First-principles data

Co3PtNi3 (P63/m), (0001)-oriented surface, 4.1 Å thick film by DFT-PBEsol → theoretical electronic band gap 0.00 eV